First-principles data

## amorphous InGaZnO_x (In/Ga/Zn molar ratio 2/3/1), Ga atom (bonded to 4 O; 3.90 Å from the defect) at an O vacancy holding one H (charge -1; as H on metal; the missing O was bonded to 1 In and 2 Ga; nearest metals In at 1.8 Å, Ga at 1.8 Å, Ga at 2.4 Å, Zn at 2.8 Å and In at 2.9 Å)
HSE06 on r²SCAN geometries results
remark: such values missed their lab check; a learned potential made the glass; metals trap two of the electrons, and in HSE06 such forms are almost never as stable as charge +1
gallium-71 quadrupolar coupling C_Q: 7.5 MHz

## a-SiO2 (1 OH per 6 Si, Si36O75H6 supercell), one NO molecule
r²SCAN on r²SCAN+rVV10 geometries results
remark: not checked against measurements; the glass is a bond-switching model; the search can miss sites where the gas takes an electron or reacts
solution energy E_sol at the lowest-energy site (gas-phase reference, negative = bound, median over 5 simulation cells): -0.14 eV

## sinoite (Si2N2O), carbon interstitial migration, path: the lowest for long-range travel along one line, charge -2
GGA-PBEsol results
remark: not checked against measurements
activation energy for migration: 2.16 eV

## Ti2AlN (P63/mmc), Pd on N's site
r²SCAN results
remark: not checked against measurements
solution energy of Pd relative to bulk Pd and N2: 8.10 eV

## amorphous In-Ga oxide (In:Ga = 3:1), O atom (bonded to 2 In and 1 Ga; 2.06 Å from the defect) at an O vacancy (charge +2; the missing O was bonded to 2 In and 2 Ga; nearest metals Ga at 2.3 Å, In at 2.3 Å, Ga at 2.4 Å, In at 2.6 Å and Ga at 3.4 Å)
HSE06 on r²SCAN geometries results
remark: such values missed their lab check; a learned potential made the glass; includes a lasting rearrangement of the glass
C_Q (e²qQ/h) of ¹⁷O: 6.69 MHz

## interstitial H near the interface of nitrided SiO2 on the polar faces of 4H-SiC, 0.2 Å into the amorphous SiO2 from interface 2, the C face, (000-1), of 4H-SiC against nitrided SiO2, bonded to 1 N at charge +1, bonded to 1 C at charge -1
TASK results
remark: one site in one model; a metastable level in HSE06; includes a wider rearrangement of the stack; its rebonding leaves an atom further out short of a bond; the same calculation in HSE06 missed its lab check
ε(+1/0) − E_VBM, 4H-SiC: 0.98 eV
ε(0/-1) − E_VBM, 4H-SiC: 1.23 eV

## ZnInGaO4 (R3m, No. 160), Ba_In, ordered model, charge -1, no free-carrier scattering, 1e20 defects/cm³, averaged over directions
HSE06 (partly with r²SCAN force constants) + T-matrix and Boltzmann transport results
remark: the same calculation in r2SCAN missed its lab check on dopants that give free carriers; the defect's scattering is probably a little low; the real, disordered material conducts heat much less well
lattice thermal conductivity at 300 K with defect scattering from force-constant changes only: 20.9 W/(m K)

## reaction Cu(P(CH3)3)Cp(g) + [Al(CH3)2Cl]2(g) → Cu(s) + AlCp(g) + Al(CH3)Cl2(g) + P(CH3)3(g) + 3 CH3(g)
optB88-vdW//rev-vdW-DF2 results
remark: this method missed its lab check, putting depositions too far uphill
reaction energy from total electronic energies: 7.16 eV
ΔG_rxn (200 °C, each gas at 1 bar): 4.02 eV
ΔG_rxn (300 °C, each gas at 1 bar): 3.45 eV
ΔG_rxn (400 °C, each gas at 1 bar): 2.89 eV

## perovskite-type SrHfO3 in which germanium replaces 1 of the hafnium atoms in 8 formula units, stress-free, space group R-3, pseudocubic axes a ≤ b ≤ c
PBEsol on r²SCAN+rVV10 geometries results
remark: this method missed its lab check; functionals give different space groups
ion-clamped dielectric constant in the a direction: 4.44
clamped-ion permittivity along the b axis: 4.44
clamped-ion dielectric constant in the c direction: 4.44

## α-quartz SiO2 (P3221), Hg on Si's site, charge +1, spin 3/2, about C1 symmetry, nucleus: Si with 4 O at 1.59 to 1.69 Å, 3.96 Å from the atom with the most spin
HSE results
remark: a lower, rearranged state exists; the ground state is unsure; the isotropic part lacks core polarization
Fermi-contact hyperfine coupling a for silicon-29: 9.54 MHz
anisotropic part b of the silicon-29 hyperfine interaction (where A∥ = a + 2b): -0.29 MHz

## InAlP2 (P-4m2) with Ge on 1.56% of the P sites (3.4×10²⁰ cm⁻³), ordered alloy, periodic array of neutral dopants, at the undoped r2SCAN lattice, no spin-orbit coupling
r²SCAN results
remark: not checked against measurements; one dopant per cell can't show mixed charge states
free-carrier-to-dopant ratio n_free/N_dop (carriers in host bands): 0.00

## polar orthorhombic (Pca21) HfO2 with Er on 6.25% of the cation sites and compensating vacancies on 1.56% of the O sites, (111) film at +2% biaxial strain, one quasi-random Hf30Er2O63 cell, uniform polarization reversal with the polar and spacer layers swapping roles
r²SCAN+rVV10 results
mean distance moved by the anions relative to the cations: 0.483 Å
Z* of an anion averaged over its travel: -1.93 e

## bare AlN(10-10), O atom (in C6O5W; bonded to C; 5.1 Å above the adsorbate-free surface's top heavy atom) of reacted W(CO)6 (split into C6O5W (on Al and N) and O (on Al)), coverage 1.08 per nm²
PBEsol ΔSCF on r²SCAN+rVV10 geometries results
remark: its lab check passed, but had no case like this; other products may be lower; less sure, as electrons probably drifted into a level that the hole pulls down
binding energy Eb of the oxygen 1s level with respect to the vacuum level of the surface without adsorbates (calibrated to one measured line): 538.67 eV

## amorphous InGaZnO_x (In/Ga/Zn molar ratio 5/1/6), O atom (bonded to 1 In and 3 Zn; 2.99 Å from the defect) at an O vacancy holding one H (charge +1; as H on metal; the missing O was bonded to 3 In and 1 Zn; nearest metals Zn at 2.0 Å, In at 2.3 Å, In at 2.4 Å, In at 2.8 Å and In at 2.8 Å)
LAK on r²SCAN geometries results
remark: such values missed their lab check; a learned potential made the glass
C_Q (e²qQ/h) of ¹⁷O: 2.04 MHz

## chlorinated rutile TiO2(110), with 2.6 terminal Cl and 2.6 bridging Cl per nm², etch step *TiCl2 + *O + HF(g) + HF(g) → *TiCl2-F + *O-H + HF(g), where F is shared with Ti (HF splitting its H-F bond over TiCl2 and O, with a second HF as the proton's relay), at a site where one Ti atom starts bonded to O at 1.83, O at 1.84, O at 1.96, O at 2.01, Cl at 2.47, Cl at 2.50 Å, 1.15 nm² cell
ωB97M-V//r²SCAN+rVV10 results
remark: not checked against measurements; a barrierless path may exist; a higher saddle may lie on the way; includes the strain of a crowded layer; sensitive to the slab's thickness; the barrier may be largely the molecule's release from another site; the saddle covers only a later part of the step
energy barrier from the adsorbed state: 1.68 eV
energy of the transition state relative to the isolated reactants: -0.10 eV

## hexagonal La2O3 (P-3m1, No. 164), (V_O–H_i) defect complex, charge -3, spin 1, on the O site with 4 La at a mean 2.39 Å, about C3v symmetry, nucleus: O with 4 La at 2.34 to 2.43 Å, 2.39 Å from the atom with the most spin, mean of 6 alike
r²SCAN on HSE06 geometries results
remark: not fully relaxed; in a test radical the isotropic part was over 25% off the all-electron value
¹⁷O Fermi contact term: -2.04 MHz
anisotropic ¹⁷O hyperfine coupling constant b (A∥ = a + 2b): -0.97 MHz

## HfO2 (Pca2_1, No. 29), O_i, net spin 0 μB at charge +2 and 1 μB at charge +1, in a metastable form at charge +2
HSE results
remark: one charge is never the lowest (negative U); one vibration describes it poorly; such barriers missed their lab check, and real ones can be far lower
classical hole capture barrier at charge +1 from the configuration coordinate diagram: 0.52 eV

## Hf (P6_3/mmc, No. 194), in shear on (0001) along [1-100], other stresses relaxed
RPBE results
remark: not checked against measurements
shear strain (engineering) at peak stress: 14.8 %

## bare Rh(111), ordered monolayer of the phosphonic acid C11H25O3P (R-PO(OH)2 → RPO3H* + ½ H2, R = undecyl), 4.02 molecules per nm², 1 per cell
r²SCAN+rVV10 on rev-vdW-DF2 geometries results
remark: this kind of calculation missed its lab check; such changes were mostly too negative
Φ_coated − Φ_uncoated: -1.24 eV

## MgZn3Se4 (P-43m), interstitial Si, an ordered alloy
r²SCAN with HSE06 band edges results
remark: a lower state may be missing
zero-phonon transition energy for hole capture by the q = +1 defect: 1.37 eV
lattice reorganization energy λ (h⁺ capture, initial q = +1): 0.95 eV
average vibrational quantum for hole capture by a center of charge +1: 16 meV
lower-bound Huang-Rhys factor for capture of a hole by the defect with charge +1: 58.0
classical barrier for nonradiative hole capture in charge state +1: 0.05 eV

## RuSi (Pm-3m), Fe on Si's site
r²SCAN results
QTAIM atomic charge q(Fe): 0.71 e
local magnetic moment on Fe: 3.26 μB
relaxation volume: 0.6 Å^3
closest Fe-Ru contact: 2.57 Å
closest Fe-Si contact: 2.88 Å

## ZrSi2 (Cmcm), Mg on Zr's site, rich limits set by the pure elements or spontaneous vacancies, ignoring other compounds
optB86b-vdW on r²SCAN geometries results
remark: not checked against measurements
solution energy of Mg under Zr-rich conditions, relative to bulk Mg: 2.76 eV
solution energy of Mg under Si-rich conditions, relative to bulk Mg: 0.75 eV

## the aqueous cleavage of the Si-N bond of Si(NHSiH3)(NH2)2-NHSiH3 (a cluster model of silicon nitride) by H2PO4⁻, 3 further explicit waters, etchant at 1 mol/L, associative path
r²SCAN-D4/SMD//B3LYP-D4 results
remark: this method missed its lab check; the change with temperature is unreliable; ωB97M-V's Si-N barriers are far below those from measured etch rates
log10 of the per-bond transition state theory rate in s⁻¹ at 80 °C in 1 M etchant: 6.9
log10 of the per-bond transition state theory rate in s⁻¹ at 160 °C in 1 M etchant: 6.1

## gaseous RuO2Br2, name: dibromodioxoruthenium
binary-encounter-Bethe (BEB) theory on G0W0 levels//ωB97X-D3(BJ) results
remark: not checked against measurements
σ_ion (total, electron impact, 100 eV): 15.3 Å²
σ_ion (total, electron impact, 200 eV): 12.3 Å²
σ_ion (total, electron impact, 500 eV): 7.32 Å²
σ_ion (total, electron impact, 1000 eV): 4.47 Å²